Simulation summary

the gas-phase dissociative electron attachment e⁻ + NbF5(C2H4) → NbF4(C2H4)⁻ + F
functional: B2GP-PLYP-D3(BJ)//ωB97X-D3(BJ)
remark: not checked against measurements
reaction threshold energy from thermochemistry at 0 K: 2.65 eV

electron-impact cracking of CClBr2 gas to CClBr⁺ + Br + 2e⁻
functional: CCSD(T)//ωB97X-D3(BJ)
remark: not checked against measurements
reaction threshold energy from thermochemistry at 0 K: 11.19 eV

gas-phase dissociative ionization e⁻ + Hhfac → hfac⁺ (rearranged) + H + 2 e⁻, parent molecule: hexafluoroacetylacetone (enol), hfac: the neutral radical of the hexafluoroacetylacetonato ligand
functional: r2SCAN-D4//ωB97X-D3(BJ)
reaction threshold energy from thermochemistry at 0 K: 14.17 eV

gas-phase dissociative electron attachment e⁻ + BH2(OiPr) → BH2⁻ + OiPr
functional: B2GP-PLYP-D3(BJ)//ωB97X-D3(BJ)
remark: not checked against measurements; a ground state's spin is unsure
reaction threshold energy from thermochemistry at 0 K: 5.89 eV

gas-phase reaction e + IrOF3 → IrF3 + O⁺ + 2e
functional: PBE0-D3(BJ)//ωB97X-D3(BJ)
remark: not checked against measurements
reaction threshold energy from thermochemistry at 0 K: 17.69 eV

gas-phase dissociative ionization e⁻ + AlCl2(OSiMe3) → AlCl2⁺ + OSiMe3 + 2 e⁻
functional: PBE0-D3(BJ)//ωB97X-D3(BJ)
remark: not checked against measurements
reaction threshold energy from thermochemistry at 0 K: 13.38 eV

the gas-phase dissociative ionization e⁻ + GeCl2 → GeCl⁺ + Cl + 2 e⁻
functional: B2GP-PLYP-D3(BJ)//ωB97X-D3(BJ)
remark: not checked against measurements
reaction threshold energy from thermochemistry at 0 K: 11.38 eV

electron-impact cracking of InH2(NH3) gas to InH(NH3)⁺ + H + 2e⁻
functional: B2GP-PLYP-D3(BJ)//ωB97X-D3(BJ)
remark: not checked against measurements
reaction threshold energy from thermochemistry at 0 K: 8.42 eV

ionizing electron–Ni(C2H4) collision yielding C2H4⁺ + Ni + 2e in the gas phase
functional: ωB97M-V//ωB97X-D3(BJ)
remark: not checked against measurements; unsure, as CCSD(T) disagrees
reaction threshold energy from thermochemistry at 0 K: 11.29 eV

electron-impact ion-pair formation from gas-phase IrOBr giving IrO⁺ and Br⁻
functional: ωB97M-V//ωB97X-D3(BJ)
remark: not checked against measurements
reaction threshold energy from thermochemistry at 0 K: 9.44 eV

the gas-phase dissociative ionization e⁻ + SiCl3Br → SiCl3⁺ + Br + 2 e⁻
functional: B2GP-PLYP-D3(BJ)//ωB97X-D3(BJ)
remark: not checked against measurements
reaction threshold energy from thermochemistry at 0 K: 11.70 eV

gas-phase dissociative electron attachment e⁻ + AlMe(hfac) → Al(hfac) + CH3⁻, hfac: hexafluoroacetylacetonato
functional: PBE0-D3(BJ)//ωB97X-D3(BJ)
remark: not checked against measurements
reaction threshold energy from thermochemistry at 0 K: 3.14 eV

gas-phase reaction e + IrOCl4 → IrCl4 + O⁺ + 2e
functional: ωB97M-V//ωB97X-D3(BJ)
remark: not checked against measurements
reaction threshold energy from thermochemistry at 0 K: 16.66 eV

gas-phase reaction e + Ru(O)H → RuH + O⁺ + 2e
functional: PBE0-D3(BJ)//ωB97X-D3(BJ)
remark: not checked against measurements
reaction threshold energy from thermochemistry at 0 K: 18.62 eV

the gas-phase dissociative ionization e⁻ + PH2(NMe2) → PH(NMe2) + H⁺ + 2 e⁻
functional: CCSD(T)//ωB97X-D3(BJ)
remark: not checked against measurements
reaction threshold energy from thermochemistry at 0 K: 16.74 eV

gas-phase dissociative electron attachment e⁻ + Si(vinyl)Cl → Si(vinyl)⁻ + Cl
functional: r2SCAN-D4//ωB97X-D3(BJ)
remark: not checked against measurements
reaction threshold energy from thermochemistry at 0 K: 3.16 eV

gas-phase ion-pair formation e⁻ + ZnMeCl → ZnMe⁺ + Cl⁻ + e⁻
functional: ωB97M-V//ωB97X-D3(BJ)
remark: not checked against measurements
reaction threshold energy from thermochemistry at 0 K: 8.37 eV

electron-impact cracking of CuCl(OH2) gas to Cu(OH2)⁺ + Cl + 2e⁻
functional: CCSD(T)//ωB97X-D3(BJ)
remark: not checked against measurements
reaction threshold energy from thermochemistry at 0 K: 10.96 eV

gas-phase dissociative electron attachment e⁻ + SbH2Me → SbHMe + H⁻
functional: ωB97M-V//ωB97X-D3(BJ)
remark: not checked against measurements
reaction threshold energy from thermochemistry at 0 K: 2.02 eV

electron-impact ion-pair formation from gas-phase ReF6 giving ReF5⁺ and F⁻
functional: r2SCAN-D4//ωB97X-D3(BJ)
remark: not checked against measurements
reaction threshold energy from thermochemistry at 0 K: 11.04 eV

gas-phase reaction e + WCl6 → WCl5 + Cl⁺ + 2e
functional: ωB97M-V//ωB97X-D3(BJ)
remark: not checked against measurements
reaction threshold energy from thermochemistry at 0 K: 14.85 eV

electron-impact cracking of RuO3F2 gas to RuO3F⁺ + F + 2e⁻
functional: r2SCAN-D4//ωB97X-D3(BJ)
remark: not checked against measurements; the double hybrid and the other functionals disagree
reaction threshold energy from thermochemistry at 0 K: 12.37 eV

gas-phase dissociative electron attachment e⁻ + Mo(NtBu) → Mo⁻ + NtBu
functional: CCSD(T)//ωB97X-D3(BJ)
remark: not checked against measurements; some of this molecule's thresholds have a large triples correction; a ground state's spin is unsure; spin-contaminated
reaction threshold energy from thermochemistry at 0 K: 3.05 eV

gas-phase dissociative electron attachment e⁻ + MgCl(NHMe) → Mg(NHMe)⁻ + Cl
functional: B2GP-PLYP-D3(BJ)//ωB97X-D3(BJ)
remark: not checked against measurements
reaction threshold energy from thermochemistry at 0 K: 3.79 eV